{"formula": "gadolinium-doped wurtzite GaN (16.7% of cation sites)", "case": "(0001) film, 0% biaxial strain, one Ga₄₀Gd₈N₄₈ SQS, lowest-barrier unconstrained switching path found, 48 f.u.", "xc": "LDA", "remark": "not checked against measurements", "ferroelectric switching energy barrier [meV per formula unit]": 94.6}
{"formula": "otherwise H-covered Si(001) with a (2×1) reconstruction", "case": "reaction H* + Br* → HBr(g) (recombinative desorption) at the two atoms of one dimer (Si-H and Ge-Br), A = 2.36 nm² per surface cell", "xc": "r²SCAN+rVV10", "remark": "the saddle may be that of another motion", "zero-point correction to the activation barrier [eV]": -0.06}
{"formula": "Be₁₂Nb", "sg": "#139", "case": "r2SCAN-optimized geometry", "xc": "LAK + Boltzmann transport with a constant mean free path", "remark": "the same calculation in r2SCAN missed its lab check", "ordinary low-field Hall coefficient R_H for B ∥ a at 295 K (negative for electrons) [×10⁻¹⁰ m³/C]": 3.74, "low-field ordinary Hall coefficient R_H at 295 K for B ∥ c [×10⁻¹⁰ m³/C]": 8.34, "ordinary R_H at 295 K (low-field limit, directional average, negative if electron-like) [×10⁻¹⁰ m³/C]": 5.27}
{"formula": "unsupported (101) nanosheet comprising 8 cationic layers of orthorhombic Pca21-HfO₂", "case": "polar axis c, with 1 × (O²⁻ added on the positive face and O²⁻ taken off on the negative face) per 36 Å² cell", "xc": "r²SCAN+rVV10", "remark": "the same calculation in HSE06 missed its lab check; the k-mesh can miss a band edge", "E_vac − E_VBM(bulk) at the positive polar surface [eV]": 6.78, "depth of the bulk valence band maximum below the vacuum level of the negative polar face [eV]": 5.47}
{"formula": "gas-phase reaction SnCl3(NEt2) → SnCl3(NHEt) + C2H4", "xc": "transition-state theory on ωB97M-V//PBE0-D3(BJ)", "remark": "not checked against measurements", "base-10 logarithm of the high-pressure limiting rate constant (in s⁻¹) at 200 °C": -18.9, "base-10 logarithm of the high-pressure limiting rate constant (in s⁻¹) at 300 °C": -13.2, "base-10 logarithm of the high-pressure limiting rate constant (in s⁻¹) at 400 °C": -9.3}
{"formula": "hydroxylated h-La₂O₃(0001) with 10.0 OH nm⁻²", "case": "surface O atom (bonded to H and 2 La, and to Zr of the adsorbate; donating an H bond to O; 0.1 Å above the adsorbate-free surface's top heavy atom) beside the adsorbed product of the step O-H* + ZrCp(NMe2)3 → O-Zr(C5H5)(NMe2)2* + HNMe2, areal coverage of 0.83 per square nanometer", "xc": "r²SCAN+rVV10", "remark": "one of several forms of this termination; the surface is metastable, as it has a lower form; the product may have lower forms", "bond length d(O-H) [Å]": 0.96, "minimum bond distance r_min(O–La) [Å]": 2.58, "O-La bond length (max) [Å]": 2.69, "O–Zr(ads) bond length [Å]": 2.26, "H···O hydrogen-bond length (as donor) [Å]": 2.28}
{"formula": "single N-for-O substitution in an amorphous oxide with cation composition In:Ga:Zn = 4:1:1", "case": "E_F at CBM, vs. ½N₂ and ½O₂, original O-site coordination: 1 Ga (2.07 Å) + 3 In (2.18, 2.19, 2.20 Å)", "xc": "HSE06 (relaxed in HSE06)", "remark": "a learned potential made the glass; not checked against measurements, and a related check on crystals missed; one site in one model", "formation energy at charge +1 [eV]": 5.57, "formation energy at charge 0 [eV]": 4.99, "formation energy at charge -1 [eV]": 4.57}
{"formula": "Zn_Si in RhSi(011) (MnP type, Si termination, depth 1.4 Å)", "case": "b < a < c setting", "xc": "r²SCAN+rVV10 on rescaled rev-vdW-DF2 geometries", "remark": "the same calculation in rev-vdW-DF2 missed its lab check on pure metals", "substitution energy of Zn for Si relative to bulk Zn and bulk Si [eV]": 1.64, "solute segregation energy (zero at the corresponding site 4.2 Å deep, negative where this site is more stable) [eV]": 0.08}
{"formula": "one additional H atom incorporated in an amorphous Ti₆₀Ni₄₀ matrix", "case": "ground-state site, average across supercells", "xc": "r²SCAN", "remark": "a learned potential made the glass", "distance from H to the nearest host atom [Å]": 1.87, "coordination number of H": 4}
{"formula": "OH-terminated amorphous SiO₂ (4.1 OH nm⁻²)", "case": "reaction O-[C3H9Si]* + Hf(OiPr)4 → O-Hf(OiPr)3* + [C3H9Si]OiPr (Hf(OiPr)4 = tetraisopropoxohafnium) at a full inhibitor layer of (dimethylamino)trimethylsilane (bound by SiMe3(NMe2) + H* → SiC3H9* + C2H7N; 2.8 per nm²), less one molecule per cell,, 1.45 nm² periodic slab, gas held at 10 Pa", "xc": "transition-state theory on HSE06-D3(BJ)//r²SCAN+rVV10", "remark": "not checked against measurements; crowded by its periodic images; from a constrained structure, not a true saddle; one patch of a glass that a learned potential made; the slab has a lower form; the top may be a constrained point on the way into the layer; with estimated vibrations", "lg(r_net / s⁻¹) per site, competing pathways excluded, T = 150 °C": -2.9, "lg(r_net / s⁻¹) per site, competing pathways excluded, T = 250 °C": -3.3, "lg(r_net / s⁻¹) per site, competing pathways excluded, T = 350 °C": -3.6}
{"formula": "elementary step TiI₃* + * → TiI₂* + I* on C54-TiSi₂(111) with Si termination", "xc": "optB88-vdW//rev-vdW-DF2", "remark": "the same calculation in rev-vdW-DF2 missed its lab check", "transition-state energy relative to the adsorbed reactant [eV]": 0.26}
{"formula": "diamond cubic Si", "sg": "Fd-3m", "case": "C on Si's site next to a vacancy of Si, net spin 0 μB at charge 0 and 1 μB at charge -1", "xc": "r²SCAN", "remark": "the spin is unsure; may be a broken-symmetry spin state; other motions may carry the capture; such barriers missed their lab check, and real ones can be far lower", "Marcus activation energy for electron capture by the defect in charge state 0 [eV]": 0.24}
{"formula": "one additional C atom incorporated in an amorphous Ti₄₂Si₈N₅₀ matrix", "case": "ground-state site, average across supercells", "xc": "r²SCAN", "remark": "a learned potential made the glass", "distance from C to the nearest host atom [Å]": 1.87, "coordination number of C": 5.3}
{"formula": "gaseous SiF3(hmds)", "case": "hmds: bis(trimethylsilyl)amido", "xc": "PBE0-D3(BJ)", "d(Si-F), centre to ligand [Å]": 1.580, "d(Si-N), centre to ligand [Å]": 1.678, "q_IAO of the central Si [e]": 1.96, "q(Si) of the central atom from Bader analysis [e]": 3.29}
{"formula": "the gas-phase reaction Zn(iPr)2 + NH3 → Zn(iPr)(NH2) + C3H8", "xc": "transition-state theory on CCSD(T)//PBE0-D3(BJ)", "remark": "not checked against measurements; the barrier from the reactants' complex may be much higher", "log10 k_eff (s⁻¹) per molecule at 100 Pa co-reactant pressure and 200 °C": -9.6, "log10 k_eff (s⁻¹) per molecule at 100 Pa co-reactant pressure and 300 °C": -7.5, "log10 k_eff (s⁻¹) per molecule at 100 Pa co-reactant pressure and 400 °C": -6.0}
{"formula": "bare Ir(111) surface", "case": "reaction N2H4 → NHNH2* + H* (dissociative adsorption), A = 1.02 nm² per surface cell", "xc": "r²SCAN+rVV10", "remark": "this method missed its lab check on barriers", "activation barrier relative to the adsorbed state [eV]": 0.76, "saddle-point energy relative to the separated reactants [eV]": -1.09, "reverse reaction barrier [eV]": 0.64}
{"formula": "isolated system of one neutral magnesium atom and one neutral silver atom", "case": "lowest electronic state found, relative to the separated-atom limit", "xc": "scalar-relativistic MP2", "remark": "not checked against measurements", "interatomic potential at 0.2 Å [eV]": 10233.3, "interatomic potential at 0.25 Å [eV]": 6280.8, "interatomic potential at 0.3 Å [eV]": 4128.8, "interatomic potential at 0.35 Å [eV]": 2876.4, "interatomic potential at 0.4 Å [eV]": 2061.7, "interatomic potential at 0.45 Å [eV]": 1485.3}
{"formula": "gas-phase dissociative electron attachment e⁻ + Si(nBu)F2 → SiF2⁻ + nBu", "xc": "CCSD(T)//ωB97X-D3(BJ)", "remark": "not checked against measurements", "thermochemical threshold E_th(0 K) [eV]": 1.37}
{"formula": "bulk crystalline In₂O₃", "sg": "Ia-3", "case": "etch reaction 1/2 In2O3(s) + 3 Hacac(g) → In(acac)3(g) + 1.5 H2O(g)", "xc": "rev-vdW-DF2//r²SCAN+rVV10", "remark": "only r2SCAN+rVV10 has a lab check's verdict", "net reaction energy per atom removed [eV]": 0.16}
{"formula": "reaction Ta(N(CH3)2)(NH)* → Ta(HN(CH3)2)N* on N-terminated ε-TaN(10-11)", "xc": "harmonic transition-state theory on RPBE//rev-vdW-DF2", "log10 of the forward rate coefficient in s⁻¹ at 200 °C": -0.1, "log10 of the forward rate coefficient in s⁻¹ at 300 °C": 2.4, "log10 of the forward rate coefficient in s⁻¹ at 400 °C": 4.1, "log₁₀ of the backward rate constant k_b (s⁻¹) at 300 °C": 3.7}
{"formula": "an isolated pair of neutral Si and La atoms", "case": "lowest electronic state found, head-on collision, by centre-of-mass energy", "xc": "scalar-relativistic r²SCAN", "remark": "not checked against measurements", "apsis of the collision at 300 eV [Å]": 0.808, "apsis of the collision at 1000 eV [Å]": 0.562, "apsis of the collision at 3000 eV [Å]": 0.3794}
{"formula": "surface reaction cyclo[CCHCHCHCH](a) → CHCHCHCHC(a) on the Ru(0001) facet", "xc": "r²SCAN+rVV10//rev-vdW-DF2", "remark": "not checked against measurements", "ΔE of reaction with adsorbates at infinite separation [eV]": -1.05}
{"formula": "amorphous ternary oxide containing indium and zinc in a mole ratio of 1 to 3", "case": "In atom (neighbours O at 2.12, 2.12, 2.16, 2.25, 2.36 and 2.41 Å; nearest metal In at 3.33 Å; 2.87 Å from the defect) at interstitial H (charge 0; as H on metal; nearest metals Zn at 1.7 Å, Zn at 1.8 Å, Zn at 2.8 Å, Zn at 2.9 Å and In at 2.9 Å)", "xc": "r²SCAN", "remark": "a learned potential made the glass; the structure isn't a minimum in HSE06; this method's Ga and In couplings were 30 to 70% too small in two measured radicals; the isotropic part lacks core polarization; this form is never the stable one in HSE06", "¹¹⁵In Fermi contact hyperfine coupling [MHz]": -31.4, "weakest principal hyperfine coupling to the indium-115 nucleus [MHz]": -30.4, "second-strongest principal hyperfine coupling to the indium-115 nucleus [MHz]": -31.3, "¹¹⁵In HFCC (largest-magnitude principal component) [MHz]": -32.3}
{"formula": "a free-standing (101) film of 8 cation layers cut from polar orthorhombic (Pca21) Hf0.5Zr0.5O2", "case": "polar axis c, Hf and Zr in alternate planes, with 2 × (F⁻ added on the positive face and O replaced by F on the negative face) per 37 Å² cell", "xc": "r²SCAN+rVV10", "remark": "not checked against measurements; it may have no barrier to the lower form; only metastable", "cation sublattice layer spacing L1–L2 (L1 at the positive face of the polarization P) [Å]": 1.694, "cation sublattice layer spacing L2–L3 (L1 at the positive face of the polarization P) [Å]": 1.865, "cation sublattice layer spacing L3–L4 (L1 at the positive face of the polarization P) [Å]": 1.742, "cation sublattice layer spacing L4–L5 (L1 at the positive face of the polarization P) [Å]": 1.774, "cation sublattice layer spacing L5–L6 (L1 at the positive face of the polarization P) [Å]": 1.820, "cation sublattice layer spacing L6–L7 (L1 at the positive face of the polarization P) [Å]": 2.006}
{"formula": "La/Na co-substituted Sr₃Ti₂O₇ (Ruddlesden-Popper phase, 2 La and 2 Na replacing Sr in 2 f.u.)", "case": "lowest arrangement found, stress-free, space group Cc, the ideal Ruddlesden-Popper cell's axes a ≤ b, single domain at 0 K and fixed strain", "xc": "r²SCAN+rVV10 with PBEsol's Born charges and ε∞", "remark": "this method missed its lab check; the cell is polar, so this may be a frozen ferroelectric's response", "relative permittivity ε_r in the a direction from the D–E chord between ±1 MV/cm": 71.0, "induced polarization along the a axis at 1 MV/cm for the stiffer field polarity [μC/cm2]": 5.96, "capacitive energy density at an a-axis electric field of 1 MV/cm with the stiffer polarity [J/cm³]": 2.92, "a-axis polarisation induced by a field of 1 MV/cm in the more polarisable sense [μC/cm2]": 6.43, "capacitive energy density at an a-axis electric field of 1 MV/cm with the softer polarity [J/cm³]": 3.08}
{"formula": "reaction Co(EtCp)2(g) + Al(CH3)3(g) → CoAl(s) + 31/14 cyclo[C(CHCH3)CHCHCHCH](g) + 23/14 H2(g) + 3/2 CH4(g)", "xc": "ωB97M(2) with measured sublimation enthalpies and rev-vdW-DF2's formation energy of the solid", "remark": "the same calculation in ωB97M-V missed its lab check", "298 K reaction enthalpy [eV]": 2.06}
{"formula": "the gas-phase reaction InMe2(SiCl3) → InMe2 + SiCl3", "xc": "CCSD(T)//PBE0-D3(BJ)", "remark": "not checked against measurements", "DH_298 (bond dissociation enthalpy) [kJ/mol]": 273.6}
{"formula": "polar orthorhombic (Pca21) ZrO₂ with Ce on 25% of the cation sites", "case": "fully relaxed Zr₂₄Ce₈O₆₄ supercell, one special quasi-random structure", "xc": "PBEsol", "remark": "the polar phase is strongly distorted", "a [Å]": 5.303, "b lattice parameter [Å]": 5.161, "cell parameter c [Å]": 5.184}
{"formula": "D022 tantalum trialuminide", "case": "r2SCAN-optimized geometry", "xc": "HSE06", "ρλ along the a axis at constant λ [×10⁻¹⁶ Ω m²]": 73.3, "(ρ₀λ)_c, constant mean free path [×10⁻¹⁶ Ω m²]": 68.6, "resistivity × mean free path (constant MFP, based on direction-averaged conductivity) [×10⁻¹⁶ Ω m²]": 71.7}
{"formula": "elemental tin (Sn)", "sg": "#141", "case": "1/2[11̄1](011) slip", "xc": "r²SCAN", "remark": "not checked against measurements", "γ_us (normal relaxation only) [mJ/m²]": 336, "normalised shear displacement at the peak of the γ-line, out-of-plane relaxation only": 0.52, "ideal shear strength (atoms relaxed only normal to the slip plane) [GPa]": 2.91}
{"formula": "rutile-based superlattice of TiO₂ and ZrO₂ layered parallel to the (110) plane", "case": "layers alternately 2 and 2 cation planes thick, unstressed cell, SG P1̄", "xc": "PBEsol", "remark": "not checked against measurements", "minimum Γ-point optical phonon wavenumber (48-atom cell, without LO/TO splitting) [cm⁻¹]": 57, "highest long-wavelength optical phonon frequency (48-atom cell, no longitudinal-transverse splitting) [cm⁻¹]": 798}
{"formula": "bare Mo(110) surface", "case": "bis(diethylamino)silane adsorbed on a full inhibitor layer of butanethiol (bound by BuSH → C4H9S* + ½ H2; 5.9 per nm²), A = 1.54 nm² per cell", "xc": "r²SCAN+rVV10", "remark": "not checked against measurements", "molecular adsorption energy, E(surface + molecule) − E(surface) − E(molecule) [eV]": -0.52}